First-principles data

* an extra Co atom in organosilicate glass (SiCOH) with CH2 as a quarter of its bridges, Fermi level at mid-gap: r2SCAN+rVV10 on r2SCAN geometries (remark: not checked against measurements; the glass is a bond-switching model) equilibrium charge state 1 e
* GaAs (F-43m), Sb substituting for As at the Ga core of the full 60° dislocation, Burgers vector 1/2⟨110⟩, line along ⟨110⟩, glide plane (111), core structure: glide set, with a 5/7 ring and a single period, one defect per 16.0 Å of line: HSE06 on r2SCAN geometries (remark: not checked against measurements) lowest-formation-energy charge state in the dislocation core, EF at midgap 0.00 e, most stable charge state in the bulk with the Fermi level at mid-gap 0.00 e
* ZnSe (F-43m), In on Zn's site at the Se core of the 30° Shockley partial, Burgers vector 1/6⟨112⟩, line along ⟨110⟩, glide plane (111), lowest core structure found, one defect per 16.0 Å of line: HSE06 on r2SCAN geometries (remark: not checked against measurements) lowest-formation-energy charge state in the dislocation core, EF at midgap 1 e, most stable charge state in the bulk with the Fermi level at mid-gap 1 e
* Si (Fd-3m), Pd replacing Si at the 90° Lomer dislocation, Burgers vector 1/2⟨110⟩, line along ⟨110⟩, glide plane (001), core structure: 5/7 ring, one defect per 15.4 Å of line: HSE06 on r2SCAN geometries (remark: not checked against measurements; the crystal between the cell's cores is strongly sheared) lowest-formation-energy charge state in the dislocation core, EF at midgap 0.00 e, most stable charge state in the bulk with the Fermi level at mid-gap 0.00 e, ε(0/-1) − E_VBM,bulk at the core 0.82 eV, bulk defect level (+2/+1) above Ev 0.07 eV, bulk defect level (+1/0) above Ev 0.36 eV, bulk defect level (0/-1) above Ev 0.87 eV
* an extra Ag atom in amorphous Si3N4, Fermi level at mid-gap: r2SCAN+rVV10 on r2SCAN geometries (remark: not checked against measurements; a learned potential made the glass; the guest binds to a flaw of the glass in some cells) equilibrium charge state 1 e
* an extra Ru atom in amorphous La2O3, Fermi level at mid-gap: r2SCAN+rVV10 on r2SCAN geometries (remark: not checked against measurements; a learned potential made the glass) equilibrium charge state 3 e
* amorphous ZrSiO4 with one added Rh atom, EF = Eg/2 above the VBM: PBEsol on r2SCAN geometries (remark: not checked against measurements; a learned potential made the glass) equilibrium charge state 1 e
* amorphous Si4O5N2 with one added Sn atom, EF = Eg/2 above the VBM: r2SCAN (remark: not checked against measurements; a learned potential made the glass; no lower charge was tried) equilibrium charge state 0.00 e
* GaSb (F-43m), interstitial O at the Sb core of the 90° Shockley partial, Burgers vector 1/6⟨112⟩, line along ⟨110⟩, glide plane (111), core structure: glide set, with the double-period reconstruction, one defect per 17.3 Å of line: HSE06 on r2SCAN geometries (remark: not checked against measurements; an electronic state is unsure) lowest-formation-energy charge state in the dislocation core, EF at midgap 0.00 e, most stable charge state in the bulk with the Fermi level at mid-gap 0.00 e, ε(0/-2) − E_VBM,bulk at the core 0.48 eV
* an extra Be atom in amorphous Si3N4, Fermi level at mid-gap: DD-PBE0 on r2SCAN geometries (remark: not checked against measurements; a learned potential made the glass; no lower charge was tried; the guest binds to a flaw of the glass in some cells) equilibrium charge state 0.00 e
* an extra Cd atom in porous organosilicate glass (SiCOH) with two methyl groups to three Si, Fermi level at mid-gap: DD-PBE0 on r2SCAN geometries (remark: not checked against measurements; the glass is a bond-switching model; no lower charge was tried) equilibrium charge state 0.00 e
* single Ba impurity in porous organosilicate glass (SiCOH) with methyl groups numbering two-thirds of the Si atoms, EF = Eg/2 above the VBM: DD-PBE0 on r2SCAN geometries (remark: not checked against measurements; the glass is a bond-switching model) equilibrium charge state 2 e
* SiC (F-43m), interstitial Li at the perfect screw dislocation, Burgers vector 1/2⟨110⟩, line along ⟨110⟩, core structure: glide set, reconstructed with a double period, one defect per 12.3 Å of line: HSE06 on r2SCAN geometries (remark: not checked against measurements) lowest-formation-energy charge state in the dislocation core, EF at midgap 1 e, most stable charge state in the bulk with the Fermi level at mid-gap 1 e, ε(+1/0) − E_VBM,bulk at the core 1.86 eV, ε(0/-1) − E_VBM,bulk at the core 2.02 eV
* amorphous SiO2 with one added W atom, EF = Eg/2 above the VBM: PBEsol on r2SCAN geometries (remark: not checked against measurements; a learned potential made the glass; no lower charge was tried; this method may prefer other sites) equilibrium charge state 0.00 e
* C (Fd-3m), Al replacing C at the 90° Lomer dislocation, Burgers vector 1/2⟨110⟩, line along ⟨110⟩, glide plane (001), core structure: 5/7 ring, one defect per 10.1 Å of line: HSE06 on r2SCAN geometries (remark: not checked against measurements; the crystal between the cell's cores is strongly sheared) lowest-formation-energy charge state in the dislocation core, EF at midgap -1 e, most stable charge state in the bulk with the Fermi level at mid-gap -1 e, ε(0/-1) − E_VBM,bulk at the core 1.02 eV, bulk defect level (+1/0) above Ev 0.08 eV, bulk defect level (0/-1) above Ev 0.92 eV
* Ag_i in Si-rich a-SiN:H with 13 at.% H, EF = Eg/2 above the VBM: DD-PBE0 on r2SCAN geometries (remark: not checked against measurements; the glass is a bond-switching model; no lower charge was tried) equilibrium charge state -1 e
* additional silver atom in an amorphous SiBCN matrix containing 8% hydrogen, EF = Eg/2 above the VBM: r2SCAN+rVV10 on r2SCAN geometries (remark: not checked against measurements; the glass is a bond-switching model; no lower charge was tried; the guest binds to a flaw of the glass in some cells) equilibrium charge state -1 e
* AlAs (F-43m), V_Al at the As core of the 90° Shockley partial dislocation, Burgers vector 1/6⟨112⟩, line along ⟨110⟩, glide plane (111), core structure: glide set, with the double-period reconstruction, one defect per 16.1 Å of line: HSE06 on r2SCAN geometries (remark: not checked against measurements) lowest-formation-energy charge state in the dislocation core, EF at midgap -3 e, most stable charge state in the bulk with the Fermi level at mid-gap -2 e, bulk defect level (+3/+1) above Ev 0.50 eV, bulk defect level (+1/-1) above Ev 0.79 eV, bulk defect level (-1/-2) above Ev 1.03 eV, bulk defect level (-2/-3) above Ev 1.37 eV
* additional germanium atom in an a-C:H matrix with 36 atomic percent hydrogen, EF = Eg/2 above the VBM: DD-PBE0 on r2SCAN geometries (remark: not checked against measurements; the glass is a bond-switching model; no lower charge was tried) equilibrium charge state 0.00 e
* amorphous SnO2 with one added Rh atom, EF = Eg/2 above the VBM: PBEsol on r2SCAN geometries (remark: not checked against measurements; a learned potential made the glass; charge or spin leaves the guest in some cells; this method may prefer other sites) equilibrium charge state 3 e
* GaN (P63mc), N_i at the mixed-type threading dislocation (b = a+c), slip vector 1/3⟨11-23⟩, slip plane (1-100), line sense [0001], minimum-energy core found, single defect in a cell 10.4 Å long along the line: HSE06 on r2SCAN geometries (remark: not checked against measurements) lowest-formation-energy charge state in the dislocation core, EF at midgap 3 e
* an extra Rh atom in amorphous sp²-bonded BN, Fermi level at mid-gap: DD-PBE0 on r2SCAN geometries (remark: not checked against measurements; the glass is a bond-switching model; no lower charge was tried; the guest binds to a flaw of the glass in some cells) equilibrium charge state 0.00 e
* amorphous ZrSiO4 with one added Mo atom, EF = Eg/2 above the VBM: r2SCAN (remark: not checked against measurements; a learned potential made the glass; a higher charge may be more stable) equilibrium charge state 2 e
* amorphous Si3N4 with one added Cd atom, EF = Eg/2 above the VBM: HSE06 on r2SCAN geometries (remark: not checked against measurements; a learned potential made the glass; no lower charge was tried; the guest binds to a flaw of the glass in some cells) equilibrium charge state 0.00 e